compound	symmetry	case	measured	theory	remark	result
tetragonal zirconium trialuminide(100) surface	-	t_film = 6.0 Å	ZrAl3 (phase not stated): work function = 3.31 eV (1400 K, approximate)	r2SCAN meta-GGA	-	work function 4.36 eV
ordered AlP₀.₅As₀.₅(112̄0) surface	R3m	t_film = 7.9 Å	-	DFT (PBE)	-	electron affinity 4.27 eV
Pb₃CSe	P3m1	nanosheet, 2 monolayers	-	r2SCAN meta-GGA	doubtful	work function 3.60 eV
IrCoAl₂(110) surface	P4/mmm	t_film = 6.2 Å	-	DFT (PBEsol)	-	surface energy 2.36 J/m²